First-principles data

When substitutional Br on the As site in zinc-blende indium arsenide (space group F-43m) (q = +2) is calculated with r²SCAN, the d_Br–In (4 nearest In) is 3.00 Å.